Calculated properties

With r2SCAN+rVV10, we obtain for amorphous As29Te56Se15 (remark: a learned potential made the glass) a mass density of 5.275 g/cc, an E-modulus of 18.667 GPa, a mean coordination number of 2.343, an average bond length of 2.641 angstrom and a formation energy per atom (E$_{form}$) of 0.089 eV/atom.